bare (111)-oriented rhodium surface, F atom (bonded to C; F-C 1.35 Å; one of 4 alike) of intact adsorbed hexafluorobutadiene, areal coverage of 1.01 per square nanometer / r²SCAN ΔSCF on r²SCAN+rVV10 geometries (remark: its lab check passed, but had no case like this) / BE(F 1s) relative to the Fermi edge with single-line experimental calibration 685.38 eV
amorphous InGaZnO4 of low density (4.75 g/cm³), O atom (neighbours Zn at 2.02 Å (which has 3 O), Zn at 2.08 Å (3 O), In at 2.16 Å (5 O), In at 2.16 Å (5 O); 2.65 Å from the defect) at an O vacancy holding two H (charge +1; as two H on metals; the missing O was bonded to 1 In and 3 Zn; nearest metals Zn at 1.8 Å, In at 2.0 Å, Zn at 2.1 Å, Zn at 3.0 Å and Zn at 3.1 Å) / LAK on r²SCAN geometries (remark: a learned potential made the glass; the structure isn't a minimum in HSE06; this form is never the stable one in HSE06) / ¹⁷O isotropic hyperfine coupling constant -4.2 MHz / smallest-magnitude principal value of the ¹⁷O hyperfine tensor 1.1 MHz / intermediate-magnitude principal component of the oxygen-17 hyperfine interaction 1.3 MHz / principal ¹⁷O HFCC (largest in magnitude) -15.0 MHz
amorphous TiO2 with 4.1 OH/nm², reaction O-H* + Ru(tmm)(CO)3 → O-Ru(CO)3(tmm·H)* (Ru(tmm)(CO)3 = tricarbonyl(trimethylenemethane)ruthenium) at a full inhibitor layer of butanethiol (bound by BuSH + OH* → C4H9S* + H2O; 2.7 per nm²), 1.46 nm² of surface per supercell / rev-vdW-DF2//r²SCAN+rVV10 (remark: not checked against measurements; a surface atom is drawn up, over an unknown barrier; one patch of a glass that a learned potential made) / ΔE_rxn (separated reactants → adsorbed products) -0.27 eV
RuO4/RuAl(100) (Al termination, C2H5 precoverage 4.7 nm⁻²), slab area 1.07 × 10⁻¹⁴ cm² per cell / RPBE//rev-vdW-DF2 (remark: the same calculation in rev-vdW-DF2 missed its lab check on clean surfaces; the layer rearranges into a higher form than its reference, and a lower one may exist) / energy of adsorption (negative = exothermic) -3.57 eV
amorphous Ga2O3, Ga atom (bonded to 5 O; 3.81 Å from the defect) at an O vacancy (charge +2; the missing O was bonded to 3 Ga; nearest metals Ga at 2.6 Å, Ga at 2.8 Å, Ga at 2.8 Å, Ga at 3.0 Å and Ga at 3.2 Å) / r2SCAN (remark: such values missed their lab check; a learned potential made the glass; the sign means little, as η is near 1) / ⁷¹Ga quadrupole coupling constant (C_Q) 11.5 MHz / EFG tensor asymmetry 0.90
cobalt monosilicide [P213], substitutional Pt on the Co site / r2SCAN (remark: not checked against measurements) / relative formation energy of Pt (most stable site = 0) under extreme Co-rich conditions, at which a native defect forms at no energy cost 0.10 eV / relative formation energy of Pt (most stable site = 0) under extreme Si-rich conditions, at which a native defect forms at no energy cost 0.00 eV / formation energy relative to the most stable Pt site, at the midpoint of the chemical potential range 0.00 eV
initially clean Cu(111) after adsorption of 13.7 F atoms per nm², removal of one surface atom as CuF2(g), periodic surface cell, 0.66 nm² in area / RPBE//r²SCAN+rVV10 (remark: not checked against measurements; a rebuilt layer, which a real surface needn't reach; an upper bound) / ΔE_rem (minimum over sites found, any ligands supplied by the surface) 1.84 eV
solution-phase equilibrium [RuO2(H2O)4]²⁺ ⇌ [RuO2(OH)(H2O)2]⁺ + H⁺ + H2O (solvent: water) / LC-ωPBE-D3(BJ)/SMD//B3LYP-D4 with no outer waters and a literature proton hydration energy (remark: the same calculation in ωB97M-V/SMD missed its lab check; the method's mean absolute error on like measurements is 4.1 log units; a closed shell was kept, though an open one is lower) / −log Ka at 25 °C -9.1
the gas-phase dissociation Sc(MeCp)3⁺ → Sc(MeCp)2 + MeCp⁺ / ωB97M-V//ωB97X-D3(BJ) (remark: not checked against measurements; a ground state's spin is unsure) / dissociation energy at 0 K 4.38 eV
amorphous Si3N4 with 4.3 NH2 and 4.3 NH per nm², bis(ethylcyclopentadienyl)ruthenium adsorbed on a full inhibitor layer of trichloro(propyl)silane (bound by Si(nPr)Cl3 + H* → SiC3H7Cl2* + HCl; 2.6 per nm²), 1.16 nm² cell, gas at 10 Pa / transition-state theory on r²SCAN+rVV10 (remark: not checked against measurements; one patch of a glass that a learned potential made; the slab has a lower form; with estimated vibrations) / common logarithm of the fraction of sites occupied by the intact molecule at equilibrium at 250 °C, disregarding reactions -7.0
reaction Ni(CH3CH(CH3)NC(CH3)NC(CH3)CH3)(iPr-amd)* → Ni(iPr-amd)* + CH3CH(CH3)NC(CH3)NC(CH3)CH3* on Ni-terminated δ-Ni2Si(100) (axes b < a < c), iPr-amd: N,N'-diisopropylacetamidinate / harmonic transition-state theory on r²SCAN+rVV10//rev-vdW-DF2 (remark: the same calculation in rev-vdW-DF2 missed its lab check on barriers) / decadic logarithm of the forward rate coefficient in s⁻¹ at 200 °C 11.6 / decadic logarithm of the forward rate coefficient in s⁻¹ at 300 °C 11.8 / decadic logarithm of the forward rate coefficient in s⁻¹ at 400 °C 12.0 / base-10 logarithm of the per-site reverse rate constant in s⁻¹ at 300 °C and unit coverages 2.0
a-InGaZnO (In:Ga:Zn = 2:3:1), O atom (bonded to 1 In, 1 Ga and 1 Zn; 3.29 Å from the defect) at interstitial H (charge -1; as H on metal; nearest metals Ga at 1.6 Å, Zn at 1.7 Å, Ga at 2.5 Å, Ga at 3.0 Å and In at 3.0 Å) / HSE06 on r²SCAN geometries (remark: such values missed their lab check; a learned potential made the glass; usually not the lowest form at this charge; includes a lasting rearrangement of the glass) / ¹⁷O C_Q 5.63 MHz
onefold-coordinated O atom bonded to a single Al near the interface of amorphous Al2O3 on monolayer WSe2, 1.2 Å from interface 2 on the amorphous Al2O3 side / HSE06+D3(BJ) (remark: one site in one model; one charge is only metastable; the defect moves or rebonds away from this site; not converged with the cell's size; this method missed its lab check; includes rebonding) / mass-weighted atomic displacement on charge capture or emission, ΔQ (+1/-1) 12.4 amu^½ Å
clean Si-Co-Si trilayer-terminated CoSi2(111), surface Si atom (bonded to 3 Co and 2 Si, and to Al of the adsorbate; level with the adsorbate-free surface's top heavy atom; one of 3 alike) beside reacted AlMe3 (split into CH3Al (on Co and Si) and 2 × CH3 (on Si)), areal coverage of 0.91 per square nanometer / r²SCAN ΔSCF on r²SCAN+rVV10 geometries (remark: its lab check passed, but had no case like this; other products may be lower) / BE(Si 2p3/2) relative to the Fermi edge with single-line experimental calibration 98.71 eV / XPS chemical shift of Si 2p3/2 from the substrate component -0.67 eV / Si 2p3/2 initial-state shift vs. the substrate line -0.49 eV / final-state contribution to the Si 2p3/2 core-level shift relative to the substrate peak -0.18 eV
TiAl2 [I41/amd], r2SCAN structure / PBEsol + Boltzmann transport with a constant relaxation time (remark: the same calculation in r2SCAN missed its lab check on Hall coefficients for a constant mean free path; so anisotropic that a polycrystal's value can lie far from the mean) / ordinary RH (B ∥ a, B → 0, 295 K) -0.648 ×10⁻¹⁰ m³/C / weak-field ordinary Hall constant at 295 K for a c-axis field (positive if hole-like) -6.10 ×10⁻¹⁰ m³/C / ordinary Hall coefficient R0 in the weak-field limit at 295 K, averaged over directions (negative for electron-like carriers) -2.46 ×10⁻¹⁰ m³/C
gaseous OAc, name: the neutral radical of the acetato ligand / ωB97X-D3(BJ) / zero-point vibrational energy (ZPVE) 1.289 eV / ω_min (harmonic) 28 cm-1 / maximum harmonic vibrational wavenumber 3184 cm-1
HZO [Pc], pair made of substitutional Mg on the Hf site and substitutional F on the O site, polar orthorhombic phase, Hf and Zr in alternate (001) planes, charge -1, on the O site with 2 Hf at 2.04 to 2.13 Å and 1 Zr at 2.17 Å, atom: Hf with 6 O at 2.02 to 2.23 Å and 1 F at 2.25 Å, 2.3 Å from the defect / HSE06 ΔSCF on r²SCAN geometries (remark: such values missed their lab check, which had only other elements; the frozen core may make Hf's shifts 10 to 20% too large) / Hf 4f XPS chemical shift relative to the defect-free host 0.10 eV
MoO2Cl2 adsorbed on TiN(111), with a full layer of O in the places of the next N, and H on one O in three, coverage 1.08 per nm², intact / r²SCAN+rVV10 (remark: an idealized termination) / shortest interfacial Mo-O bond, adsorbate Mo to substrate O 2.75 Å / shortest hydrogen bond donated by surface O-H groups, H···O distance 1.49 Å / largest change in d(Mo–Cl) from the free to the adsorbed molecule 0.080 Å / largest change in d(Mo–O) from the free to the adsorbed molecule 0.052 Å
an adlayer of atomic C on Si-terminated C54-TiSi2(111), 1.36 nm² cell / RPBE//rev-vdW-DF2 (remark: not checked against measurements; lies above a mixture of thinner and denser layers in rev-vdW-DF2) / integral formation energy per adsorbate at 2.2 nm⁻², CH4(g)/H2(g) references 1.98 eV
gaseous Nb(NtBu)H, name: (tert-butylimido)hydridoniobium / PBE0-D3(BJ)//ωB97X-D3(BJ) (remark: not checked against measurements; a ground state's spin is unsure) / adiabatic electron affinity EA_ad 0.78 eV / VDE of the anion 1.16 eV
a-InGaZnO (In:Ga:Zn = 4:1:1), In atom (neighbours O at 2.06, 2.08, 2.09, 2.23 and 2.24 Å; nearest metal Zn at 3.21 Å; 2.33 Å from the defect) at an O vacancy (charge +2; the missing O was bonded to 2 In, 1 Ga and 1 Zn; nearest metals Ga at 2.3 Å, In at 2.3 Å, In at 2.5 Å, Zn at 2.7 Å and In at 3.6 Å) / LAK on r²SCAN geometries (remark: such values missed their lab check, which had only other elements; a learned potential made the glass; includes a lasting rearrangement of the glass) / C_Q(¹¹⁵In) 288 MHz / EFG tensor asymmetry 0.46
[Ag(C3H4N2)(OH)] in aqueous solution, linear, singlet, ligand bound by 1 ring N, protonated at ring N; ligand, in any protonation state: imidazole / ωB97M-V/SMD//B3LYP-D4 with no outer waters / IAO net charge q(Ag) 0.64 e / intrinsic atomic orbital charge on the imidazole ligand 0.17 e / net charge of the coordinated OH group in the intrinsic atomic orbital basis -0.81 e / IAO charge on the most positive H 0.375 e
W (110), bare, reaction Mo(MeCp)(CO)2(NO) → O* + C8H7MoNO2* (Mo(MeCp)(CO)2(NO) = dicarbonyl(methylcyclopentadienyl)(nitrosyl)molybdenum) at a full inhibitor layer of (dimethylamino)trimethylsilane (bound by SiMe3(NMe2) → SiC5H14N* + ½ H2; 2.0 per nm²), less one molecule per cell,, 1.48 nm² surface unit cell, gas-phase pressure of 10 Pa / transition-state theory on optB88-vdW//r²SCAN+rVV10 (remark: not checked against measurements; an upper limit; with estimated vibrations) / log10 of the probability of reaction per gas-surface collision at 250 °C 0.0
CoAl atomic layer deposition (thermal, dose order Co(acac)2, Al(CH3)3, starting surface Al/Co-terminated CoAl(110)), doses: 10 Pa for 2 s then 100 Pa for 10 s, with 5 s purges, acac: acetylacetonate / a mean-field microkinetic model on optB88-vdW//rev-vdW-DF2 (worse than guessing on published processes) (remark: this model missed its lab check; the model has no sink for the precursor's carbon, so any that stays limits growth; no growth of CoAl, with solid C favoured; that may be false, as this functional puts deposition too far uphill) / net growth per cycle (GPC) of Al at 400 °C 0.00 atoms/nm² / net growth per cycle (GPC) of Co at 400 °C 0.00 atoms/nm²